Calculated properties

bare C54-TiSi2(001), N atom (bonded to 2 H and C, and to Ti of the surface) of intact adsorbed MeNH2, coverage 0.64 per nm²; r2SCAN+rVV10 (remark: the thin slab distorts; the surface is metastable, as it has a lower form); bonded N–H distance: 1.02 Å; bonded N–C distance: 1.48 Å; N(adsorbate)-Ti(surface) bond distance: 2.24 Å; vertical offset Δz from the highest non-H atom of the pre-adsorption surface: 2.3 Å
O/TiN(111) (1 ML in bulk-continuation N sites, 1/3 of the O present as OH), N atom (in C11H24HfN3, which has no bond to the surface; bonded to H, 2 C and Hf; donating 2 H bonds to O) of reacted HfCp(NMe2)3 (turned into C11H24HfN3 (with H from the slab, with no bond to the surface)), coverage 0.62 × 10¹⁴ cm⁻²; r2SCAN+rVV10 (remark: an idealized termination; other products may be lower); bonded N–H distance: 1.03 Å; bonded N–C distance: 1.49 Å; bonded N–Hf distance: 2.28 Å; shortest H···O distance as hydrogen-bond donor: 2.16 Å; vertical offset Δz from the highest non-H atom of the pre-adsorption surface: 2.4 Å
clean Pt(111), N atom (in C5H16NSi2; bonded to H and 2 Si, and to Pt of the surface) of reacted SiMe3(NHSiMe3) (split into C5H16NSi2 (on Pt) and CH3 (on Pt)), coverage 0.94 × 10¹⁴ cm⁻²; r2SCAN+rVV10 (remark: other products may be lower); bonded N–H distance: 1.02 Å; minimum N–Si bond length: 1.81 Å; longest N–Si bond: 1.83 Å; N(adsorbate)-Pt(surface) bond distance: 2.18 Å; vertical offset Δz from the highest non-H atom of the pre-adsorption surface: 2.3 Å
bare Cu(110), N atom (in H3N2; bonded to H and N, and to 2 Cu of the surface) of the adsorbed product of the step N2H4 → NHNH2* + H* (N2H4 dissociates at a bond to H), coverage 0.93 per nm²; r2SCAN+rVV10 (remark: the product may have lower forms); bonded N–H distance: 1.02 Å; internuclear distance of the nitrogen-nitrogen bond: 1.47 Å; length of the shortest bond from nitrogen to surface copper: 1.94 Å; d_max(N–Cu) to the surface: 2.02 Å; vertical offset Δz from the highest non-H atom of the pre-adsorption surface: 1.5 Å